Calculated properties

Calculations on the reaction SiHCl3(g) → SiHCl2* + Cl* (dissociative adsorption; the two halves go to the two atoms of one dimer) at whichever two nearby dimer atoms give the lowest path (bare Si and bare Si) on clean Si(001)-2×1, strained by +3.0% in its plane (2.51 nm² cell) with r2SCAN+rVV10 yield a Si-Si distance at the transition state (a bond that the reaction forms) of 3.06 Å, a Cl-Si distance at the transition state (a bond that the reaction forms) of 2.39 Å, a Si-Cl distance at the transition state (a bond that the reaction breaks) of 2.17 Å and a lower bound on the transition state's imaginary frequency of 82 cm-1.